{"formula": "MoFeSi", "sg": "Pnma", "xc": "r2SCAN+rVV10", "magnetization M [μB/atom]": 0.00}
{"formula": "barium scandium tin telluride (BaSc8Sn2Te8)", "sg": "No. 63", "xc": "r2SCAN meta-GGA", "magnetization M [μB/atom]": 0.00}